Computed values

Formula	Symmetry	Case	Functional	Result
tetragonal ordered Mg$_{0.2}$Cd$_{0.8}$S	I-4	Li$_{Cd}$ center	DFT-HSE06	transition level above valence band (+1/-1) 0.61 eV; transition level below conduction band (+1/-1) 1.97 eV
CrVO4-type InPO$_4$	Cmcm	N$_{O}$ center, at (x, y, z) = (0.24, 0.47, 0.25), Wyckoff 8g	r²SCAN with HSE06 band edges	unpaired electrons (charge 0) 1; unpaired electrons (charge -1) 0.00